First-principles data

With ωB97M-V//ωB97X-D3(BJ), we obtain for the dissociation of gas-phase CoCl(CO)2⁺ into Co(CO)2⁺ and Cl (remark: not checked against measurements) a dissociation energy at 0 K of 2.16 eV.
Calculations on the gas-phase dissociation ZnMe(NEtMe)⁺ → ZnMe⁺ + NEtMe with ωB97M-V//ωB97X-D3(BJ) (remark: not checked against measurements) yield a dissociation energy at 0 K of 2.99 eV.
Calculations on the gas-phase reaction IrI2⁻ → IrI⁻ + I with ωB97M-V//ωB97X-D3(BJ) (remark: not checked against measurements; includes a large, rough spin-orbit shift; a ground state's spin is unsure) yield a dissociation energy at 0 K of 4.11 eV.
With ωB97M-V//ωB97X-D3(BJ), we obtain for the gas-phase dissociation MoClBr4⁺ → MoBr4⁺ + Cl (remark: not checked against measurements; unsure, as CCSD(T) disagrees; a ground state's spin is unsure) a dissociation energy at 0 K of 1.14 eV.
Calculations on the gas-phase dissociation n-C3F7OCH3⁻ (in loosely held pieces) → CF3CF2CF2OCH2 + H⁻ (parent molecule: heptafluoropropyl methyl ether) with ωB97M-V//ωB97X-D3(BJ) (remark: not checked against measurements) yield a dissociation energy at 0 K of 4.25 eV.
With ωB97M-V//ωB97X-D3(BJ), we obtain for the gas-phase dissociation CCl2I2⁻ → CCl2I⁻ + I (remark: not checked against measurements) a dissociation energy at 0 K of 1.20 eV.
With ωB97M-V//ωB97X-D3(BJ), we obtain for anion dissociation (GeBr2⁻ → GeBr + Br⁻, gas phase) (remark: not checked against measurements) a dissociation energy at 0 K of 1.72 eV.
With ωB97M-V//ωB97X-D3(BJ), we obtain for the gas-phase dissociation Ir(hfac)(cod)⁺ → Ir(hfac) + cod⁺ (cod: 1,5-cyclooctadiene, hfac: hexafluoroacetylacetonato) (remark: not checked against measurements) a dissociation energy at 0 K of 6.26 eV.
With ωB97M-V//ωB97X-D3(BJ), we obtain for the gas-phase dissociation TiEtCl⁺ → TiCl⁺ + C2H5 (remark: not checked against measurements) a dissociation energy at 0 K of 2.65 eV.
With ωB97M-V//ωB97X-D3(BJ), we obtain for the gas-phase reaction MoCl4I⁻ → MoCl3I⁻ + Cl (remark: not checked against measurements) a dissociation energy at 0 K of 3.12 eV.
With ωB97M-V//ωB97X-D3(BJ), we obtain for the gas-phase dissociation MeC≡CMe⁺ → CH3CC + CH3⁺ (parent molecule: 2-butyne) (remark: not checked against measurements) a dissociation energy at 0 K of 6.05 eV.
With ωB97M-V//ωB97X-D3(BJ), we obtain for the gas-phase dissociation Sn(OH)(OiPr)⁻ → Sn(OH)⁻ + OiPr (remark: not checked against measurements) a dissociation energy at 0 K of 3.39 eV.